PBEsol+D3 predicts that CSe2 (P42/mnm) (+0.75% shear strain between [110] and [001]) has an E_strain of 0.056 meV/atom and a shearing stress of 0.045 GPa.
DFT (PBEsol) predicts that BaSrNH (No. 186) has a mean atomic volume of 21.5 Å³ per atom.
r2SCAN meta-GGA gives TaCu₅Al₄ (No. 123) a heat of formation of -0.17 eV per atom.
PET-OMat-S+D3(BJ) (machine-learned potential) predicts that NaBe₂Zn₂P₃ (No. 166) (100% unlike-species pairs, R-3m ordering) has a bulk modulus of 65 GPa.
HISS gives VPt₂Al₄ (No. 166) (remark: not the ground state) a calculated Eg of 0.00 eV.
r2SCAN meta-GGA gives Mn₂Al₃Ga₃ (No. 21) (+2.4% isotropic strain within the (001) plane) a net magnetic moment μ of 0.62 μ_B/atom.
Measurements on HgSe (F-43m) find a band gap of 0.0 eV (zero-gap material). DD-r²SCANH gives HgSe (mercury(II) selenide) (No. 154) a calculated Eg of 2.12 eV.
vdW-DF3-opt1 predicts that ScHfZr₂N₄ (No. 10) has a heat of formation of -2.12 eV per atom.
r²SCAN+rVV10 gives C₁₄H₂₄N₂NiO₁₅P₄ (No. 15) (+1% isotropic strain within the (001) plane) a net magnetic moment μ of 0.03 μ_B/atom.
BEEF-vdW predicts that Na₂AlF₆ (No. 164) (under 15 GPa pressure) has an average DOS within approximately ±0.2 eV of the Fermi level of 1.010 states/eV per atom.
DFT (PBEsol) gives UCu₂P₂ (No. 164) (ε_biax = +2.25% in the (10-10) plane, all other strains zero) an average nearest-neighbor distance of 2.428 Å, a shortest center-to-vertex distance in the Cu coordination polyhedron of 2.341 Å and a distance from Cu to its farthest first-shell neighbor of 2.411 Å.
MACE-MPA-0+D3(BJ) (machine-learned potential) predicts that Li₃NbS₂Se₂ (No. 9) has a mean atomic volume of 27.4 Å³ per atom.